Calculated properties

At the r2SCAN+SOC level, Ti₄CrSb₂ (space group I4/mcm) shows an orbital moments (spins along c, Ti) of -0.002 μB, an orbital moments (spins along c, Cr) of -0.005 μB, an orbital moments (spins along a, Ti) of -0.003 μB and an orbital moments (spins along a, Cr) of -0.010 μB. At the r2SCAN+U shifted to the HSE06 gap level, FrMnGaF₆ (space group Imma) shows a refractive index at long wavelengths of 1.50, an electronic permittivity of 2.26, a refractive index at 589 nm of 1.51, a birefringence at long wavelengths of 0.004, a birefringence at 589 nm of 0.004 and a Abbe number of 76. According to r2SCAN+rVV10, MoTeSe (space group P3̄m1) has a mean Bader charge (Mo) of 0.87 e, a mean Bader charge (Te) of -0.32 e and a mean Bader charge (Se) of -0.55 e. At the r2SCAN level, Sr₂CaPd₄As₃ (space group P4̄m2) shows a volume of 21 Å³/atom. At the r2SCAN+rVV10 level, ZnB₂C₈N₈ (space group P3̄m1) shows an elastic constant (C11) of 44.6 GPa, an elastic constant (C12) of 24.7 GPa, an elastic constant (C13) of 8.9 GPa, an elastic constant (C33) of 31.3 GPa, an elastic constant (C44) of 5.9 GPa and an elastic constant (C14) of -3.1 GPa. According to r2SCAN, Nd₂CdGe₂ (space group P4/mbm) has an elastic constant (C11) of 102 GPa, an elastic constant (C12) of 53.9 GPa, an elastic constant (C13) of 57.9 GPa, an elastic constant (C33) of 124 GPa, an elastic constant (C44) of 70.0 GPa and an elastic constant (C66) of 54.3 GPa. According to r2SCAN+rVV10, monoclinic K₂SnBr₆ has a mean electron effective mass of 0.66 m_e. At the r2SCAN level, BaIrGa (space group P63/mmc) shows a volume of 26 Å³/atom. According to r2SCAN, Sr₂Cu₂PuS₅ (space group C2/m) has a net magnetic moment of 0.4 μB/atom. According to r2SCAN+U, MgNi₂O₄ (space group Pbcm) has a states at the Fermi level per eV per atom of its element (Ni 3d) of 0.015 and a states at the Fermi level per eV per atom of its element (O 2p) of 0.016. At the r2SCAN+rVV10 level, C4H6ClLiN2 (space group Pca21) shows a quadrupole coupling size (Cl) of 4.36 MHz and a highest NQR line (Cl) of 2.47 MHz. According to r2SCAN+U, Cs2PuCl4 (space group I4/mmm) has a magnetisation of 0.26 T.